DFT results

| formula | symmetry | case | method | elastic Debye temperature [K] |
|---|---|---|---|---|
| GaBiTeO₆ | P312, #149 | - | GGA-PBEsol | 425.3 |
| WN (tungsten mononitride) | Pnma, #62 | - | r²SCAN | 566.2 |
| NaCuI6 | P-1 | on the lattice of NaAuI6 | GGA-PBEsol | 90.60 |
| LaY2O4 | Cmcm | on the lattice of LaSc2O4 | GGA-PBEsol | 496.1 |